Simulation summary

* 4H-silicon carbide, Si-site Mn, 4H structure, k site of the Si sublattice, defect charge -2, 5 unpaired spins, 1E20 defects/cm3, scattering by free electrons and holes omitted: PBEsol (partly with r²SCAN force constants) + T-matrix and Boltzmann transport (remark: the same calculation in r2SCAN missed its lab check on dopants that give free carriers; leaves out scattering by the defect's spin or reorientation) average phonon-defect relaxation rate 1/τ at 2 THz, mass mismatch only 0.082 ns⁻¹, average phonon-defect relaxation rate 1/τ at 3 THz, mass mismatch only 0.48 ns⁻¹, average phonon-defect relaxation rate 1/τ at 4 THz, mass mismatch only 1.9 ns⁻¹, average phonon-defect relaxation rate 1/τ at 6 THz, mass mismatch only 25 ns⁻¹, average phonon-defect relaxation rate 1/τ at 8 THz, mass mismatch only 83 ns⁻¹, average phonon-defect relaxation rate 1/τ at 12 THz, mass mismatch only 39 ns⁻¹
* wurtzite BeO (P63mc), C on Be's site, charge -4, C relaxed off the site, like an interstitial beside a vacancy, no free-carrier scattering, 1e20 defects/cm³: r²SCAN + T-matrix and Boltzmann transport (remark: this method missed its lab check on dopants that give free carriers) average phonon-defect relaxation rate 1/τ at 3 THz, mass mismatch only 0.0054 ns⁻¹, average phonon-defect relaxation rate 1/τ at 4 THz, mass mismatch only 0.018 ns⁻¹, average phonon-defect relaxation rate 1/τ at 6 THz, mass mismatch only 0.10 ns⁻¹, average phonon-defect relaxation rate 1/τ at 8 THz, mass mismatch only 0.40 ns⁻¹, average phonon-defect relaxation rate 1/τ at 12 THz, mass mismatch only 3.3 ns⁻¹, average phonon-defect relaxation rate 1/τ at 16 THz, mass mismatch only 3.6 ns⁻¹
* zinc blende boron phosphide (F-43m), B-site Sb, charge +2, defect conc. 1E20 cm-3, w/o free-carrier scattering: r²SCAN + T-matrix and Boltzmann transport (remark: this method missed its lab check on dopants that give free carriers) average phonon-defect relaxation rate 1/τ at 1.5 THz, mass mismatch only 0.54 ns⁻¹, average phonon-defect relaxation rate 1/τ at 2 THz, mass mismatch only 2.1 ns⁻¹, average phonon-defect relaxation rate 1/τ at 3 THz, mass mismatch only 22 ns⁻¹, average phonon-defect relaxation rate 1/τ at 4 THz, mass mismatch only 310 ns⁻¹, average phonon-defect relaxation rate 1/τ at 6 THz, mass mismatch only 120 ns⁻¹, average phonon-defect relaxation rate 1/τ at 8 THz, mass mismatch only 76 ns⁻¹
* gallium nitride (GaN), N-site As, 1 × 10²⁰ cm⁻³ defects in the +1 charge state, 1 unpaired electron each, excluding scattering by free carriers: r²SCAN + T-matrix and Boltzmann transport (remark: this method missed its lab check on dopants that give free carriers; leaves out scattering by the defect's spin or reorientation; rough, as its electronic state depends on the k-points; sensitive to a small gap between the defect's levels) average phonon-defect relaxation rate 1/τ at 1 THz, mass mismatch only 0.035 ns⁻¹, average phonon-defect relaxation rate 1/τ at 1.5 THz, mass mismatch only 0.19 ns⁻¹, average phonon-defect relaxation rate 1/τ at 2 THz, mass mismatch only 0.66 ns⁻¹, average phonon-defect relaxation rate 1/τ at 3 THz, mass mismatch only 4.7 ns⁻¹, average phonon-defect relaxation rate 1/τ at 4 THz, mass mismatch only 25 ns⁻¹, average phonon-defect relaxation rate 1/τ at 6 THz, mass mismatch only 12 ns⁻¹